Within collision theory for hard spheres 5 Å across, the gas-phase ligand exchange InF3 + AlH(CH3)2 → InHF2 + Al(CH3)2F (remark: not checked against measurements; no saddle was found, and the real rate may be far lower; one step's saddle wasn't found in DFT; the pair may be trapped as a complex) is found to have an upper bound on log10(k$_{∞}$/cm³ molecule⁻¹ s⁻¹) at 100 °C of -9.5, an upper bound on log10(k$_{∞}$/cm³ molecule⁻¹ s⁻¹) at 200 °C of -9.4, an upper bound on log10(k$_{∞}$/cm³ molecule⁻¹ s⁻¹) at 300 °C of -9.4 and an upper bound on log10(k$_{∞}$/cm³ molecule⁻¹ s⁻¹) at 400 °C of -9.3. An yttrium-on-titanium substitution in rutile titanium dioxide (charge -1, atom: Ti with 6 O at 1.89 to 2.00 Å, 3.0 Å from the defect) was studied in r2SCAN ΔSCF (remark: such values missed their lab check, which had only other elements), where its ΔE$_{B}$(Ti 2p) relative to the perfect crystal equals -0.26 eV, its Ti 2p initial-state CLS vs. defect-free bulk equals -0.32 eV and its final-state contribution to the Ti 2p core-level shift relative to the perfect crystal equals 0.06 eV. gaseous Si(iBu)F3 (name: trifluoro(isobutyl)silane) was studied in ωB97M-V//ωB97X-D3(BJ) (remark: the ion is at best metastable; a dipole-bound anion wouldn't show in this basis), where its EA_ad equals -0.86 eV. Within r²SCAN, non-polar orthorhombic Hf$_{0.5}$Zr$_{0.5}$O$_{2}$ (space group Pbcn) (clamped to the polar phase's (111) plane at +3% biaxial strain, in its own lowest orientation, one quasi-random Hf16Zr16O64 cell) (remark: not checked against measurements) is found to have a shortest lattice parameter of the pseudocubic cell of 5.048 Å, a second-longest pseudocubic lattice parameter of 5.228 Å and a largest of the three pseudocubic cell lengths of 5.600 Å. Within r2SCAN+rVV10, polar orthorhombic (Pca21) ZrO2 with Sr on 3.12% of the cation sites and Mo on 3.12% of the cation sites (stress-free, one quasi-random Zr30SrMoO64 cell, single domain, axis 1 the long one and 3 along the polarization as counted from fluorite) (remark: not checked against measurements) is found to have a C11 of 318 GPa, a C22 of 363 GPa, a C33 of 348 GPa, a C23 of 118 GPa, a C13 of 91 GPa and a C12 of 122 GPa. Within r²SCAN, GaAs (F-43m) (in compression along [110], other stresses relaxed) (remark: past the first instability in r2SCAN) is found to have a stiffness of the softest long-wavelength acoustic mode at 16% compressive strain of -1.7 GPa. Within r2SCAN ΔSCF on r2SCAN+rVV10 geometries, a surface Ti atom (bonded to 8 Si, and to C of the adsorbate; level with the adsorbate-free surface's top heavy atom) beside intact adsorbed pyridine on bare C54-phase TiSi$_{2}$(001) (coverage 0.64 per nm²) (remark: its lab check passed, but had no case like this; the thin slab distorts; the surface is metastable, as it has a lower form; its calibration, in a metal, may not carry over) is found to have a BE(Ti 2p3/2) relative to the Fermi edge with single-line experimental calibration of 453.86 eV. Within ωB97M-V/SMD//B3LYP-D4, the second transition state in the aqueous cleavage of the Si-H bond of SiH(SiH3)2-H (a cluster model of silicon) by NH3 (3 further explicit waters, etchant at 1 mol/L, direct path with no adduct; at this point: H transfer) is found to have an IAO-derived charge of the silicon center of 0.53 e and an IAO charge q(H) of the leaving atom of -0.47 e. Within HSE06-D3(BJ)//r2SCAN+rVV10, the reaction O-Hf(NEt2)3* + H2S → O-Hf(NEt2)2(SH)* + HNEt2 (co-reactant's ligand exchange; following O-H* + Hf(NEt2)4 → O-Hf(NEt2)3* + HNEt2; the grafted Hf is bonded to one O and one OH of the surface) on α-cristobalite SiO2(101) with 4.9 single silanols per nm² (1.63 nm² cell) (remark: r2SCAN+rVV10 missed its lab check on barriers; a higher saddle may lie on the way; a lower path may exist) is found to have an activation barrier from the adsorbed state of 0.91 eV, a saddle-point energy relative to the separated reactants of 0.38 eV and a ΔE‡_rev (adsorbed products) of 1.12 eV. An arsenic-on-tungsten substitution in 2H-tungsten disulfide was studied in r2SCAN+rVV10, where its number of singly occupied orbitals in the 0 charge state equals 1, its number of singly occupied orbitals in the -1 charge state equals 0.0 and its m$_{loc}$(As), q = 0, PAW-sphere projection equals 0.01 Bohr magnetons. Within LAK on r2SCAN geometries, a Zn atom (neighbours O at 1.92, 1.99 and 2.06 Å; nearest metal Zn at 2.99 Å; 1.9 Å from the defect) at an O vacancy (charge +1; the missing O was bonded to 4 Zn; nearest metals Zn at 1.8 Å, Zn at 1.9 Å, Zn at 2.0 Å, Zn at 2.5 Å and Zn at 3.2 Å) in amorphous In-Zn oxide (In:Zn = 1:5) (remark: a learned potential made the glass; this form is never the stable one in HSE06) is found to have a s-orbital spin population in the atom's PAW sphere of 0.026 electrons, a p-orbital spin population in the atom's PAW sphere of 0.035 electrons and a l = 2 spin population in the atom's PAW augmentation sphere of 0.011 electrons. Within ωB97M-V/C-PCM//B3LYP-D4, the aqueous cleavage of the Si-O bond of Si(OSiH3)(OH)2-OSiH3 (a cluster model of SiO2) by HF2⁻ with NH4⁺ (3 further explicit waters, etchant at 1 mol/L, its parts already together, associative path) (remark: this method missed its lab check; the change with temperature is unreliable) is found to have a log10 of the Eyring rate constant per bond (s⁻¹) at 80 °C and 1 M preassociated etchant of 3.0.